LiCrCl<sub>3</sub> (space group Cc, No. 9) by r2SCAN+rVV10 => largest atom-resolved magnetic moment 3.44 μB, magnetization 0.47 T, lowest energy among non-FM spin configurations, referenced to FM 7 meV per magnetic atom
KCrBr<sub>3</sub> (space group Cc, No. 9) by r2SCAN+rVV10 => largest atom-resolved magnetic moment 3.55 μB, magnetization 0.00 T, lowest energy among non-FM spin configurations, referenced to FM -14 meV per magnetic atom
CrVMoO<sub>7</sub> (space group R3, No. 146) by r2SCAN+U => largest atom-resolved magnetic moment 2.34 μB, magnetization 0.00 T, lowest energy among non-FM spin configurations, referenced to FM -1 meV per magnetic atom
LiOsO<sub>2</sub>F<sub>2</sub> (space group P-42<sub>1</sub>m, No. 113) by r²SCAN => largest atom-resolved magnetic moment 0.98 μB, magnetization 0.00 T, lowest energy among non-FM spin configurations, referenced to FM -150.5 meV per magnetic atom
Nb<sub>2</sub>NS<sub>2</sub> (space group P6<sub>3</sub>/mmc, No. 194) by r2SCAN+rVV10 => largest atom-resolved magnetic moment 0.14 μB, magnetization 0.10 T, absolute spin polarisation at the Fermi level 55 %, lowest energy among non-FM spin configurations, referenced to FM 11 meV per magnetic atom
MnZrO3 (space group R-3) by r²SCAN => largest atom-resolved magnetic moment 4.16 μB, magnetization 0.00 T, lowest energy among non-FM spin configurations, referenced to FM -17 meV per magnetic atom
MnBeSi (space group P4/nmm, No. 129) by r²SCAN => largest atom-resolved magnetic moment 2.34 μB, magnetization 0.00 T, absolute spin polarisation at the Fermi level 0.0 %, lowest energy among non-FM spin configurations, referenced to FM -59.4 meV per magnetic atom
PbMnTeO<sub>6</sub> (space group P312, No. 149) by r²SCAN => largest atom-resolved magnetic moment 2.50 μB, magnetization 0.00 T, lowest energy among non-FM spin configurations, referenced to FM -6 meV per magnetic atom
LiRh (space group P-6m2, No. 187) by r²SCAN => largest atom-resolved magnetic moment 0.36 μB, magnetization 0.00 T, absolute spin polarisation at the Fermi level 0.0 %, lowest energy among non-FM spin configurations, referenced to FM -3 meV per magnetic atom
lithium osmate (LiOsO<sub>3</sub>) (space group R-3, No. 148) by r²SCAN => largest atom-resolved magnetic moment 1.23 μB, magnetization 0.00 T
RuOCl<sub>2</sub> (space group Immm, No. 71) by r2SCAN+rVV10 => largest atom-resolved magnetic moment 0.56 μB, magnetization 0.00 T, lowest energy among non-FM spin configurations, referenced to FM -59 meV per magnetic atom
NbMoO<sub>4</sub> (space group I4<sub>1</sub>md, No. 109) by r2SCAN+U => largest atom-resolved magnetic moment 1.69 μB, magnetization 0.00 T, lowest energy among non-FM spin configurations, referenced to FM -6.8 meV per magnetic atom